DFT results

low-density amorphous InGaZnO4 (5.24 g/cm³), Zn atom (bonded to 4 O; 3.67 Å from the defect) at interstitial H (charge -1; as a hydroxyl; nearest metals Zn at 2.4 Å, Zn at 2.5 Å, Zn at 2.6 Å, In at 3.1 Å and Ga at 3.3 Å) | HSE06 on r2SCAN geometries (remark: such values missed their lab check; a learned potential made the glass; metals trap two of the electrons, and in HSE06 such forms are almost never as stable as charge +1; includes a lasting rearrangement of the glass) | QCC C_Q for Zn-67: -27.8 MHz